DFT results

Formula & Symmetry & System & Functional & Work function φ [eV] \\
\hline
CaAs$_2$ & P2$_1$/m & (010) surface, 3.8 Å slab & PBEsol & 3.82 \\
Sc2NiIn & P4/mmm & (110) surface, 4.5 Å film & PBEsol & 3.62 \\